Simulation summary

We ran DFT-r2SCAN on decohesion at a (111) layer of interstitial hydrogen atoms in C in Fd-3m (Γ_H = 9.12 nm⁻² (1 per 2 primitive 2D cells), cell charge q = 0, cleaved between atomic planes spaced by 1.54 Å) (remark: the guests' form in the crystal is probably only metastable; on a k-mesh that may miss the band edges) and found that its calculated energy gap Eg with the separation across the cleavage plane rigidly increased by 2.2 Å is 0.96 eV.
We ran DFT-r2SCAN on CdSe in F-43m ((111)[1-10] shear loading, all other σij = 0) (remark: on a k-mesh that may miss the band edges) and found that its calculated bandgap under a shear strain of 17.5% is 0.75 eV, its calculated bandgap under a shear strain of 21% is 0.71 eV, its calculated bandgap under a shear strain of 24.5% is 0.68 eV, its calculated bandgap under a shear strain of 28% is 0.65 eV, its calculated bandgap under a shear strain of 31.5% is 0.63 eV and its calculated bandgap under a shear strain of 35% is 0.62 eV.